Computed values

- HF2⁻-mediated Si–O bond scission in the SiO2 model cluster Si(OH)3-OSi(OH)2F in water, 3 additional explicit water molecules, 1 M etchant, associative mechanism: B3LYP-D4/C-PCM (remark: this method missed its lab check) Gibbs free energy rise ΔG (25 °C, between the two barrier-defining points of ωB97M-V) 60.1 kJ mol⁻¹
- F⁻-induced Sn–O bond scission in the SnO model cluster Sn(OH)-OSnOH in water, 3 added explicit waters, c(etchant) = 1 mol/L, via initial addition of the new group to the metal: B3LYP-D4/C-PCM (remark: this method missed its lab check; the metal has fewer neighbors than in many solids, so may react far more easily than its film; the metal may hold too few waters; ωB97M-V's barriers on metals are below measured ones; forms with a further bridge, which can be much lower, were left out) Gibbs free energy rise ΔG (25 °C, between the two barrier-defining points of ωB97M-V) 33.7 kJ mol⁻¹